DFT results

DFT (PBEsol) gives Co diffusion along the coincidence interface of Ru(0001) with N-terminated TiN(111) (matched at 16:13 surface cells, rotated by 13.9°, TiN strained by 0.3% and 0.3%) (remark: the same calculation in r2SCAN missed its lab check; an idealized interface) a Co–V pair migration energy along [21̄1̄0] (Ru sites) of 2.18 eV, a Co–V pair migration energy along [011̄0] (Ru sites) of 2.18 eV, a migration activation energy E_m of interstitial(cy) Co parallel to [21̄1̄0] of 2.31 eV and a migration activation energy E_m of interstitial(cy) Co parallel to [011̄0] of 2.31 eV.